First-principles data

r²SCAN+U+rVV10 shifted to the HSE06 gap predicts that Tl2WOF5 [I4mm, No. 107] has a long-wavelength refractive index of 1.85, a clamped-ion dielectric permittivity ε(∞) of 3.41, a RI at 589 nm of 1.89, a birefringence in the long-wavelength limit of 0.100, a birefringence (λ = 589 nm) of 0.109 and an Abbe number Vd of 27.

r²SCAN shifted to the HSE06 gap predicts that Rb3PmF6 [P21/c, No. 14] has a long-wavelength refractive index of 1.42, a clamped-ion dielectric permittivity ε(∞) of 2.02, a RI at 589 nm of 1.43, a birefringence in the long-wavelength limit of 0.005, a birefringence (λ = 589 nm) of 0.005 and an Abbe number Vd of 91.

r²SCAN+rVV10 shifted to the HSE06 gap predicts that AgI4 [P1, No. 1] has a long-wavelength refractive index of 2.77, a clamped-ion dielectric permittivity ε(∞) of 7.65, a RI at 589 nm of 3.78, a birefringence in the long-wavelength limit of 1.340, a birefringence (λ = 589 nm) of 2.620 and a direct absorption edge (α = 1 μm⁻¹) of 1.98 eV.

r²SCAN+rVV10 shifted to the HSE06 gap predicts that C11H19NO8 [P21] has a long-wavelength refractive index of 1.62, a clamped-ion dielectric permittivity ε(∞) of 2.62, a RI at 589 nm of 1.64, a birefringence in the long-wavelength limit of 0.029, a birefringence (λ = 589 nm) of 0.041 and an Abbe number Vd of 36.

r²SCAN shifted to the HSE06 gap gives LaCeMn2Sb2O2 [P4mm, No. 99] a long-wavelength refractive index of 2.93, a clamped-ion dielectric permittivity ε(∞) of 8.58, a RI at 589 nm of 3.47, a birefringence in the long-wavelength limit of 0.151, a birefringence (λ = 589 nm) of 0.585 and a direct absorption edge (α = 1 μm⁻¹) of 1.47 eV.

r²SCAN+U shifted to the HSE06 gap predicts that AgNiAlF6 [P-31c, No. 163] has a long-wavelength refractive index of 1.47, a clamped-ion dielectric permittivity ε(∞) of 2.17, a RI at 589 nm of 1.48, a birefringence in the long-wavelength limit of 0.013, a birefringence (λ = 589 nm) of 0.014 and an Abbe number Vd of 76.

r²SCAN shifted to the HSE06 gap gives NaTl(SeO4)2 [C2/m, No. 12] a long-wavelength refractive index of 1.80, a clamped-ion dielectric permittivity ε(∞) of 3.23, a RI at 589 nm of 1.84, a birefringence in the long-wavelength limit of 0.043, a birefringence (λ = 589 nm) of 0.047 and an Abbe number Vd of 26.

r²SCAN shifted to the HSE06 gap predicts that YAg5S4 [Immm] has a long-wavelength refractive index of 2.73, a clamped-ion dielectric permittivity ε(∞) of 7.47, a RI at 589 nm of 3.03, a birefringence in the long-wavelength limit of 0.022, a birefringence (λ = 589 nm) of 0.247 and a direct absorption edge (α = 1 μm⁻¹) of 1.35 eV.